crystal	space group	case	method	remark	result	experiment
AlPt2Ti2Sb	I-42d	-	GGA-PBEsol	doubtful	mean electronic relative permittivity 20.24; mean lattice thermal conductivity at 300 K 15.36 W/(m K); lattice thermal conductivity across the c axis at 300 K 15.73 W/(m K); lattice thermal conductivity along the c axis at 300 K 14.62 W/(m K); mean lattice thermal conductivity at 300 K with a single isotope of each element 15.51 W/(m K); long-wavelength refractive index (mean over directions) 4.499	-
MoVP2	Pmc2_1	-	HSE06 hybrid DFT	-	theoretical band gap 0.00 eV	-
SbPTeSe2	Cm	-	r2SCAN+D3(BJ)	-	mean distance from P to its 5 nearest neighbours 2.791 Å	-
RhScTe	F-43m	-	HSE06 hybrid DFT	-	volume 20.4 Å³/atom	-
Al5Ag4Ni	P4/mmm	-	LDA (VWN)	-	density of states within about 0.2 eV of the Fermi level 0.330 states/eV per atom	-
Y2MgSiN4	I-42m	-	r2SCAN+D3(BJ)-ATM	-	volume 14.2 Å³/atom	-
In4LaBa	P6/mmm	-	MACE-MPA-0 (machine-learned potential)	-	shear modulus (Hill average) 17.65 GPa; Young's modulus (Hill average) 43.33 GPa; elastic constant C11 67.68 GPa; elastic constant C12 16.05 GPa; elastic constant C13 19.82 GPa; elastic constant C33 23.53 GPa	-
zinc-blende AlP	F-43m	+2% uniaxial strain along [110]	r2SCAN meta-GGA	-	lowest optical phonon at the zone centre (negative if imaginary) 431.7 cm⁻¹; mean lattice thermal conductivity at 300 K 106.0 W/(m K); mean lattice thermal conductivity at 300 K with a single isotope of each element 106.0 W/(m K)	unstrained AlP (cubic, F-43m): thermal conductivity 92 W/(m K)
AgLaSi	I4_1md	(001) biaxial strain, ε = -1.2%	GGA-PBEsol	-	lowest optical phonon at the zone centre (negative if imaginary) 78.27 cm⁻¹	-
Sn4GeSi3	R3m	+6.75% shear strain between [1-100] and [0001]	optB86b-vdW	-	density of states within about 0.2 eV of the Fermi level 0.221 states/eV per atom; energy relative to the unstrained cell 9.312 meV/atom; shear stress 1.626 GPa	-
Zn5YSb	P4/mmm	-	GGA-PBEsol	without LO-TO splitting	highest zone-center phonon frequency 200 cm-1	-
CdBeSe2	Cm	(010) biaxial strain, ε = -0.75%	GGA-PBEsol	-	lowest optical phonon at the zone centre (negative if imaginary) 37.31 cm⁻¹; mean electronic relative permittivity 7.004; long-wavelength refractive index (mean over directions) 2.646	-
CuPdPtHf	I-4m2	-	HSE06 hybrid DFT	-	density of states within about 0.2 eV of the Fermi level 0.305 states/eV per atom; mean Fermi velocity 6.661 10⁵ m/s	-
RuNb2TiN2	Imm2	same cell size and shape as TiMo2RuN2	r2SCAN meta-GGA	-	theoretical band gap 0.00 eV	-
CrB-type YSi	-	ε = +1.6% along [100], all other strain components zero	GGA-PBEsol	without LO-TO splitting	highest zone-center phonon frequency 344 cm-1	-
VSi	P2_13	-	r2SCAN meta-GGA	-	electron-phonon coupling constant λ 0.360; electrons' mean free path at 300 K 5.248 nm	-